Calculated properties

According to optB86b-vdW, tetragonal CdBaSi (P4/nmm) has a magnetic moment of 0.00 Bohr magnetons per atom.

According to DFT (r2SCAN), triclinic Bi6As10O23 (P1) has a magnetic moment of 0.00 Bohr magnetons per atom.